## KAlH4 (potassium alanate) (Pnma)
DFT (r2SCAN) results
mean energy to give off all its H2: 0.80 eV per molecule
mass that it can give off as H2: 5.75 %